Simulation summary

Si(100)-(2×1) surface with one OH and one H per dimer (all OH on one side of the dimer row) after substitution of F for OH at 0.8 sites/nm², recoil ejection of F from the surface, kick along the outward normal to the F atom, which has 1 F-Si bond to the surface and lies 0.59 Å below the highest atom, 1.18 nm² cell at 0 K by HSE06 on r2SCAN geometries (remark: the same calculation in r2SCAN missed its lab check on differences between elements' cohesive energies) => energy to remove a neutral F atom to infinity without relaxation 5.73 eV